| formula | symmetry | system | functional | remark | result |
|---|---|---|---|---|---|
| alpha-tin monoxide | P4/nmm | under biaxial strain of +3% in the (001) plane | rev-vdW-DF2 | doubtful | energy relative to the unstrained structure 14.83 meV/atom |
| ScBa2NbO6 | P4/mmm | (001)-plane biaxial strain: +4.5%, cell clamped out of plane | PET-MAD-S 1.6 (machine-learned potential) | - | energy relative to the unstrained structure 58.05 meV/atom; avg. in-plane stress (+ = tension) 13.32 GPa |
| Co3Pd2Ni2 | R3m | under biaxial strain of +1.6% in the (0001) plane | PET-OMat-S (machine-learned potential) | - | energy relative to the unstrained structure 7.130 meV/atom; avg. in-plane stress (+ = tension) 5.590 GPa |
| Mo3InTe3 | P63/m | uniaxial strain ∥ [11-20]: -1% | PBE | - | energy relative to the unstrained structure 0.260 meV/atom; uniaxial stress (+ tensile, − compressive) -0.323 GPa |
| GeSc2Se2Te2 | Imm2 | +0.5% uniaxial strain along [010] | PBEsol | - | energy relative to the unstrained structure 0.221 meV/atom; uniaxial stress (+ tensile, − compressive) 0.729 GPa |
| CuPt-ordered In0.5Ga0.5As | - | under biaxial strain of +3% in the (0001) plane | PET-OMat-S (machine-learned potential) | - | energy relative to the unstrained structure 16.47 meV/atom; avg. in-plane stress (+ = tension) 3.116 GPa |
| Sr2GaNbO6 | P4/mmm | +1.2% shear strain between [100] and [001] | PET-OMat-S (machine-learned potential) | - | energy relative to the unstrained structure 0.491 meV/atom; shearing stress 1.009 GPa |
| B2 nickel monoaluminide | - | uniaxial strain ∥ [001]: -2.4% | r2SCAN | doubtful | energy relative to the unstrained structure 1.561 meV/atom |
| ordered Ga0.5Al1.5O3 | R3 | uniaxial strain ∥ [0001]: -3% | MACE-MPA-0 (machine-learned potential) | - | energy relative to the unstrained structure 9.097 meV/atom; uniaxial stress (+ tensile, − compressive) -10.53 GPa |
| ScGaO3 | R32 | under biaxial strain of +1% in the (0001) plane | PBE | - | energy relative to the unstrained structure 2.276 meV/atom; avg. in-plane stress (+ = tension) 3.519 GPa |
| Zn3In2S6 | P3m1 | uniaxial strain ∥ [1-100]: +0.75% | rev-vdW-DF2 | - | energy relative to the unstrained structure 0.216 meV/atom; uniaxial stress (+ tensile, − compressive) 0.539 GPa |
| ordered Ge0.1Si0.9 | R3m | uniaxial strain ∥ [1-100]: -2% | SevenNet-0 (machine-learned potential) | - | energy relative to the unstrained structure 3.203 meV/atom; uniaxial stress (+ tensile, − compressive) -2.418 GPa |
| GdLaRu4Si4 | Cmmm | (010)-plane biaxial strain: +1%, cell clamped out of plane | MACE-MPA-0 (machine-learned potential) | - | energy relative to the unstrained structure 3.593 meV/atom; avg. in-plane stress (+ = tension) 3.231 GPa |
| ordered Al2S1.5Se1.5 | P2/m | uniaxial strain ∥ [100]: -0.75% | MACE-MPA-0+D3(BJ) (machine-learned potential) | - | energy relative to the unstrained structure 0.408 meV/atom; uniaxial stress (+ tensile, − compressive) -0.891 GPa |
| Y3Si6N11 | P4bm | under biaxial strain of +1% in the (001) plane | MACE-MPA-0 (machine-learned potential) | - | energy relative to the unstrained structure 2.628 meV/atom; avg. in-plane stress (+ = tension) 3.435 GPa |
| Ni2GaAs | Pmc21 | under biaxial strain of -2% in the (001) plane | MACE-MPA-0 (machine-learned potential) | - | energy relative to the unstrained structure 4.065 meV/atom; avg. in-plane stress (+ = tension) -2.395 GPa |
| FeCo2Pt | P2/m | applied [010]–[100] shear of +3.38% | CHGNet 0.3.0 (machine-learned potential) | - | energy relative to the unstrained structure 1.639 meV/atom; shearing stress 1.378 GPa |
| magnesium chromite | Cmc21 | uniaxial strain ∥ [001]: +0.5% | rigid-ion Morse (force field) | - | energy relative to the unstrained structure 0.233 meV/atom; uniaxial stress (+ tensile, − compressive) 1.562 GPa |
| GeSi2N4 | Pm | under biaxial strain of -1.5% in the (010) plane | PBE | doubtful | energy relative to the unstrained structure 7.920 meV/atom |
| InGa3N4 | Cm | -1% biaxial strain in the (100) plane | CHGNet 0.3.0 (machine-learned potential) | - | energy relative to the unstrained structure 1.925 meV/atom; avg. in-plane stress (+ = tension) -2.499 GPa |
| MoSeTe | P-3m1 | under biaxial strain of +1% in the (0001) plane | rev-vdW-DF2 | - | energy relative to the unstrained structure 2.208 meV/atom; avg. in-plane stress (+ = tension) 1.698 GPa |
| ordered Ge0.7Si0.3 | R3m | under biaxial strain of +1.6% in the (10-10) plane | Tersoff (force field) | - | energy relative to the unstrained structure 6.158 meV/atom; avg. in-plane stress (+ = tension) 2.755 GPa |
| ordered Mg0.5Zn0.5O | C2/m | uniaxial strain ∥ [001]: +1% | MACE-MPA-0 (machine-learned potential) | - | energy relative to the unstrained structure 0.692 meV/atom; uniaxial stress (+ tensile, − compressive) 2.222 GPa |
| ordered Sn0.25Ge0.75 | P-4m2 | (110)-plane biaxial strain: +2%, cell clamped out of plane | GFN1-xTB (tight binding) | - | energy relative to the unstrained structure 9.449 meV/atom; avg. in-plane stress (+ = tension) 2.746 GPa |
| ZrO2 | P42/nmc | +4.5% shear strain between [001] and [100] | PET-OMat-S (machine-learned potential) | - | energy relative to the unstrained structure 1.205 meV/atom; shearing stress 0.695 GPa |
| In5Sb4Bi | R3m | under biaxial strain of +0.8% in the (0001) plane | PBEsol | - | energy relative to the unstrained structure 1.169 meV/atom; avg. in-plane stress (+ = tension) 0.653 GPa |
| Ba2SnTiO6 | Amm2 | uniaxial ε_[001] = +1.5%, ε⊥ = 0 | PBEsol | - | energy relative to the unstrained structure 2.037 meV/atom; uniaxial stress (+ tensile, − compressive) 3.194 GPa |
| ZnTiIr2 | Fm-3m | under biaxial strain of -2.4% in the (111) plane | PET-OMAD-S (machine-learned potential) | - | energy relative to the unstrained structure 25.03 meV/atom; avg. in-plane stress (+ = tension) -12.53 GPa |
| ordered Sn0.5Ge0.5 | C2/m | under biaxial strain of +2.25% in the (001) plane | PET-OMAD-S (machine-learned potential) | - | energy relative to the unstrained structure 6.896 meV/atom; avg. in-plane stress (+ = tension) 2.096 GPa |
| TiWSn4 | Fdd2 | under biaxial strain of +4.5% in the (001) plane | PET-MAD-S 1.6 (machine-learned potential) | - | energy relative to the unstrained structure 41.13 meV/atom; avg. in-plane stress (+ = tension) 6.446 GPa |
| IrCo5 | Cmmm | uniaxial ε_[100] = -3%, ε⊥ = 0 | PBEsol | doubtful | energy relative to the unstrained structure 10.87 meV/atom |
| Y6AlC2Pb | P4/mmm | under biaxial strain of -2% in the (001) plane | PBE | doubtful: it includes the strain energy of another functional's geometry | energy relative to the unstrained structure 38.01 meV/atom |